Calculated properties

Tl4SI2 (space group Pbam), (201) surface | r2SCAN+rVV10 | surface energy 0.22 J/m2
NiAl3 (space group Pnma), (201) surface, no spin | r²SCAN | surface energy 1.52 J/m2
(2 1 2) Mo1 N2 Zr1 surface (space group Pnma, no. 62) | r²SCAN | surface energy 2.18 J/m2
CaZr2Ir2 (space group I4/mmm), (103) surface | r²SCAN | surface energy 1.48 J/m2
Sr2Fe(CN)2 (space group Ibam), (010) surface, no spin | r²SCAN | surface energy 0.64 J/m2
(1 0 0) La2 Mg1 O4 surface (space group Cmce, no. 64) | r²SCAN | surface energy 1.06 J/m2
Co2Sn3S3 (space group R-3), (31-42) surface, no spin | r²SCAN | surface energy 0.93 J/m2
(3 1 1̄) I2 S3 Tl8 surface (space group C2/m, no. 12) | r2SCAN+rVV10 (remark: perhaps lowered by a distortion) | surface energy 0.23 J/m2
(1 0 3) Au2 Cd5 Sr1 surface (space group Immm, no. 71) | r²SCAN | surface energy 0.58 J/m2
(1 1 0) Br4 P2 surface (space group P1̄, no. 2) | r2SCAN+D4 | surface energy 0.09 J/m2
(1 1 3̄) Ca1 La1 Mg1 O6 Ta1 surface (space group Pc, no. 7) | r²SCAN | surface energy 1.41 J/m2
CeCrN2 (space group Pnma), (001) surface | PBEsol | surface energy 1.64 J/m2
Fe13Co3 (space group P4/mmm), (101) surface | r²SCAN | surface energy 2.61 J/m2
(21̄1̄2) Al1 I1 O6 Sr1 surface (space group P312, no. 149) | r²SCAN | surface energy 1.17 J/m2
(1 1 1) Co1 Nb1 O7 Sr3 surface (space group Aea2, no. 41) | r²SCAN | surface energy 1.03 J/m2
CaPt4Si2 (space group P42/mnm), (311) surface | r²SCAN | surface energy 1.44 J/m2
(1 0 1) Ba1 Pt2 S3 surface (space group P4₁2₁2, no. 92) | r²SCAN (remark: may be polar) | surface energy 0.84 J/m2
(0001) Cu1 Sb3 Zr5 surface (space group P6₃/mcm, no. 193) | r²SCAN | surface energy 1.47 J/m2
(1 1 2̄) Fe6 Ge5 surface (space group C2/m, no. 12) | r²SCAN | surface energy 1.26 J/m2
(1 1 1) fluorite-type NbH₂ surface (space group Fm3̄m, no. 225) | r²SCAN | surface energy 1.19 J/m2
(0 1 0) ordered AgI₁.₅Br₀.₅ surface (space group P2₁/m, no. 11) | r2SCAN+rVV10 | surface energy 0.23 J/m2
cubic BaSnO3 (space group Pm-3m), (210) surface | r²SCAN | surface energy 1.41 J/m2
Fe3NiSi (space group P213), (110) surface | r²SCAN | surface energy 2.25 J/m2
(1 0 1̄) As4 Ni4 Ti3 surface (space group Pm, no. 6), NSP calculation | r²SCAN | surface energy 1.49 J/m2
(1 1 0) Al2 Be1 N4 Si1 surface (space group I4̄, no. 82) | r²SCAN (remark: may be polar) | surface energy 2.92 J/m2
(1 0 0) Bi3 Nd1 Ti1 surface (space group Pbcm, no. 57) | r2SCAN+rVV10 | surface energy 1.09 J/m2
(0 0 1) Fe7 Mn6 surface (space group C2/m, no. 12) | r²SCAN | surface energy 2.09 J/m2
(2 1 1) Ca1 Mn3 O12 Ti4 surface (space group Im3̄, no. 204) | r²SCAN | surface energy 1.23 J/m2
sinoite (Si₂ON₂), (1 1 0) surface | r²SCAN | surface energy 2.03 J/m2
(3 3 1) B3 AlSb surface | r²SCAN (remark: may be polar) | surface energy 0.86 J/m2
(1 1 0) Na1 O3 Pb1 Rb1 surface (space group C2/c, no. 15) | r2SCAN+rVV10 | surface energy 0.54 J/m2
MnFeSi2 (space group P21), (10-2) surface | r²SCAN | surface energy 1.86 J/m2